Calculated properties

Mo4NiCuAl10 [Pmmm, no. 47] by hybrid DFT (HSE06) → electronic DOS in a window of about ±0.4 eV centered on the Fermi energy 0.257 states/eV per atom
Pd7In [Fm-3m, no. 225], gallium-for-indium substitution, 1-in-4 replacement by DFT-PBEsol → electronic DOS in a window of about ±0.4 eV centered on the Fermi energy 1.175 states/eV per atom
VHfTaC3 [P3m1, no. 156] by hybrid DFT (HSE06) → electronic DOS in a window of about ±0.4 eV centered on the Fermi energy 0.224 states/eV per atom
Pt5PdCo4Ni2 [Imm2] by r2SCAN+rVV10 → electronic DOS in a window of about ±0.4 eV centered on the Fermi energy 0.809 states/eV per atom, spin polarization near EF -61.03 %, largest on-site spin moment 2.258 Bohr magnetons
Fe5Pt2Ni [Pbam, no. 55], neutral vacant nickel site, simulation box of 32 atoms by hybrid DFT (HSE06) → electronic DOS in a window of about ±0.4 eV centered on the Fermi energy 0.315 states/eV per atom, spin polarization near EF -44.18 %, cell spin magnetic moment 68.55 Bohr magnetons, largest on-site spin moment 3.419 Bohr magnetons
TiAuAl2 [P4/mmm, no. 123], zirconium-for-titanium substitution, 8.33% Zr doping by MS1 → electronic DOS in a window of about ±0.4 eV centered on the Fermi energy 0.452 states/eV per atom
Mo3B2 [P4/mbm], Gd substituting for Mo (12-fold site), 1 in 18 by DFT-PBEsol → electronic DOS in a window of about ±0.4 eV centered on the Fermi energy 0.548 states/eV per atom, spin polarization near EF -1.65 %, cell spin magnetic moment 6.959 Bohr magnetons, largest on-site spin moment 6.867 Bohr magnetons
hexagonal MgB2, zirconium-for-magnesium substitution, 12.5% Zr doping by r2SCAN+D3(BJ) → electronic DOS in a window of about ±0.4 eV centered on the Fermi energy 0.190 states/eV per atom
Ti10Ga6N [P-31m, no. 162], tin-for-titanium substitution (site 1 of 3), 1-in-20 replacement by DFT-PBEsol → electronic DOS in a window of about ±0.4 eV centered on the Fermi energy 0.900 states/eV per atom
Hf4ZnN2 [P21/m, no. 11] by r2SCAN+D3(BJ) → electronic DOS in a window of about ±0.4 eV centered on the Fermi energy 0.292 states/eV per atom
Yb5Ag3 [Fmmm, no. 69], yttrium-for-ytterbium substitution (9-fold site), 1-in-20 replacement by DFT-PBEsol (remark: doubtful) → electronic DOS in a window of about ±0.4 eV centered on the Fermi energy 6.410 states/eV per atom
La2Pd3TiSn4 [C222, no. 21], bismuth-for-tin substitution (site 2 of 3), 1-in-12 replacement by DFT-PBEsol → electronic DOS in a window of about ±0.4 eV centered on the Fermi energy 0.577 states/eV per atom
Ni2In3 [P-3m1, no. 164], scandium-for-nickel substitution, 16.7% Sc doping by BEEF-vdW → electronic DOS in a window of about ±0.4 eV centered on the Fermi energy 0.458 states/eV per atom
VHf3TaS10 [P3m1, no. 156] by rVV10 → electronic DOS in a window of about ±0.4 eV centered on the Fermi energy 0.328 states/eV per atom, spin polarization near EF 46.87 %, largest on-site spin moment 1.149 Bohr magnetons
FeCo11 [C2], Mn substituting for Co (site 4 of 4), 1 in 33 by DFT (r2SCAN) → electronic DOS in a window of about ±0.4 eV centered on the Fermi energy 0.879 states/eV per atom, spin polarization near EF -69.57 %, cell spin magnetic moment 66.41 Bohr magnetons, largest on-site spin moment 3.346 Bohr magnetons
Sc3HfCu2 [P4/mmm, no. 123], neutral vacant copper site, simulation box of 24 atoms by hybrid DFT (HSE06) → electronic DOS in a window of about ±0.4 eV centered on the Fermi energy 0.769 states/eV per atom
MgV2Pd9 [P4/mmm] by DFT-PBEsol → electronic DOS in a window of about ±0.4 eV centered on the Fermi energy 0.891 states/eV per atom, spin polarization near EF 20.54 %, largest on-site spin moment 0.313 Bohr magnetons
Mg6Ag5Sn [C2/m, no. 12], neutral vacant silver site (site 3 of 3), simulation box of 24 atoms by DFT (LDA) → electronic DOS in a window of about ±0.4 eV centered on the Fermi energy 0.294 states/eV per atom
Nb2RhAl3 [P63/mmc, no. 194], neutral niobium on the aluminum site, simulation box of 36 atoms by r2SCAN-L → electronic DOS in a window of about ±0.4 eV centered on the Fermi energy 0.590 states/eV per atom
Na2RuF6 [P-31m, no. 162] by DFT-PBEsol → electronic DOS in a window of about ±0.4 eV centered on the Fermi energy 0.457 states/eV per atom, spin polarization near EF -99.70 %, largest on-site spin moment 1.263 Bohr magnetons
antiperovskite La3InN [Pm-3m, no. 221], carbon-for-nitrogen substitution, 12.5% C doping by DFT (r2SCAN) → electronic DOS in a window of about ±0.4 eV centered on the Fermi energy 0.493 states/eV per atom
La6Al7 [R-3m] by rMS-RPBEl → electronic DOS in a window of about ±0.4 eV centered on the Fermi energy 0.676 states/eV per atom
Yb2PdPt5 [I4/mmm, no. 139] by DFT (LDA) → electronic DOS in a window of about ±0.4 eV centered on the Fermi energy 0.763 states/eV per atom, energy relative to the composition-weighted average of YbPt3 and YbPd3 in their Pm-3m forms -1.835 meV atom⁻¹
Ir3PtGa4 [P4/mmm, no. 123] by r2SCAN+D3(BJ)-ATM+SOC → electronic DOS in a window of about ±0.4 eV centered on the Fermi energy 0.241 states/eV per atom